* 3C-SiC [F-43m]: HSE06 (partly with r2SCAN force constants) + Boltzmann transport (3- and 4-phonon and isotope scattering) (remark: only informally compared with measurements) k$_{L}$ (T = 200 K) 1010 W/m·K, k$_{L}$ (T = 300 K) 541 W/m·K, k$_{L}$ (T = 400 K) 364 W/m·K, k$_{L}$ (T = 600 K) 220 W/m·K; vs lab value: thermal conductivity = 490 W/(m K) (β (3C), single crystal, 300 K)
* clean NiSi(010) (Pnma setting, b the shortest axis), Si atom (in CH3Cl2Si; bonded to C and 2 Cl, and to Si of the surface) of reacted SiMeCl3 (split into CH3Cl2Si (on Ni and Si) and Cl (on Si)), adsorption density 0.89 nm⁻²: RPBE ΔSCF on r2SCAN+rVV10 geometries (remark: not checked against measurements; the thin slab distorts; the surface is metastable, as it has a lower form; other products may be lower) core-level Si 2p3/2 binding-energy shift (relative to Si bonded to C and 3 Cl in gaseous SiMeCl3, after adding the adsorbate-free surface's work function) -3.09 eV
* quartz (SiO$_{2}$) [P3$_{2}$21], $\mathrm{Si_{i}}$ defect, in the q = +2 charge state: r2SCAN Bader charge of one O atom 1.5 Å from the defect center -1.63 e, Bader charge of one Si atom 1.6 Å from the defect center 3.21 e, Bader charge of one Si atom 1.9 Å from the defect center 1.70 e, O Bader charge averaged over 2 atoms located 2.1 Å from the center of the defect -1.61 e, Bader charge of one O atom 2.3 Å from the defect center -1.60 e, Bader charge of one Si atom 2.7 Å from the defect center 3.22 e
* TaC [Fm$\bar{3}$m], copper diffusion by exchange with a vacancy, occupying the Ta lattice site, associated with a missing Ta atom: HSE06 on r2SCAN geometries (remark: not checked against measurements; a hybrid on so coarse a k-mesh is unreliable in a metal; activation energies built on it missed their lab check) migration energy for three-dimensional diffusion 4.28 eV
* N$_{2}$H$_{4}$(ads) → 2 NH$_{2}$(ads) on TiN(100) with N/Ti termination: harmonic transition-state theory on RPBE//rev-vdW-DF2 200 °C forward rate constant, log10(k/s⁻¹) 10.0, 300 °C forward rate constant, log10(k/s⁻¹) 10.6, 400 °C forward rate constant, log10(k/s⁻¹) 11.0, log₁₀(k_−1/s⁻¹), reverse step, per site with θ = 1 for each reacting adsorbate, T = 300 °C -7.8, log10 of the reaction probability per gas-surface collision at 300 °C -4.7
* Ni in place of one Ti atom 1.8 Å below the Si-terminated C54-TiSi2(111) surface, axes a < b < c: r2SCAN+rVV10 on rescaled rev-vdW-DF2 geometries (remark: the same calculation in rev-vdW-DF2 missed its lab check on pure metals; the clean surface is partly reconstructed) ΔE$_{subst}$ with ferromagnetic Ni(s) as source and Ti(s) as sink 1.86 eV, segregation energy E$_{seg}$ with respect to the same type of site at a depth of 4.7 Å (negative if this site is favoured) -0.38 eV
* gaseous Ir(C2H4), name: (ethylene)iridium: binary-encounter-Bethe (BEB) theory on Hartree-Fock orbitals with an ωB97M-V threshold (remark: not checked against measurements; Hartree-Fock's electronic state may differ from DFT's) total electron-impact ionization cross section at 8 eV 0.0785 Å², total electron-impact ionization cross section at 10 eV 0.466 Å², total electron-impact ionization cross section at 12 eV 1.34 Å², total electron-impact ionization cross section at 15 eV 3.01 Å², total electron-impact ionization cross section at 20 eV 5.60 Å², total electron-impact ionization cross section at 30 eV 9.02 Å²
* Zr in place of Hf at the 180° domain wall on (110) in polar orthorhombic (Pca21) Hf0.5Zr0.5O2, with the tetragonal pattern reversed and the polar layers in register, cations ordered in planes that alternate along c, charge 0, defect at (0.5, 0.5, 0) of the non-polar parent's cell, one defect per 74 Å² of wall: LDA on r2SCAN+rVV10 geometries (remark: not checked against measurements) E$_{b}$ to the domain wall (positive if attractive) 0.024 eV, magnitude of ΔE between the domains on either side of the wall 0.001 eV
* polar o-Hf$_{0.5}$Zr$_{0.5}$O$_{2}$ with 6.25% of the cations replaced by Ti, (001) film, ε$_{xx}$ = ε$_{yy}$ = +3%, single SQS cell (Hf$_{15}$Zr$_{15}$Ti$_{2}$O$_{64}$), lowest unconstrained switching pathway found, 32 f.u. switched: HSE06 on r2SCAN+rVV10 geometries computed E$_{g}$ (at the transition state) 4.8 eV
* added Rh atom in a-SiN:H (H content 20 at.%), net charge +1, mean of per-cell minimum-energy sites: r2SCAN (remark: the glass is a bond-switching model) QTAIM charge of Rh -0.21 e, M$_{tot}$ 0 μ_B
* m-HfO$_{2}$ ($\bar{1}$01) slab in vacuum (P21/c, 8 cation layers), lattice relaxed parallel to the surface, original as-cut areas, both faces bare: r2SCAN+rVV10 (remark: the same calculation in HSE06 missed its lab check; the k-mesh can miss a band edge) E$_{vac}$ − E$_{VBM}$(bulk) averaged over both surfaces 7.12 eV
* an isolated pair of neutral S and Hf atoms, lowest electronic state found, relative to the separate atoms: scalar-relativistic r2SCAN (remark: not checked against measurements) interaction energy at a separation of 0.6 Å 864.6 eV, interaction energy at a separation of 0.7 Å 507.4 eV, interaction energy at a separation of 0.8 Å 313.1 eV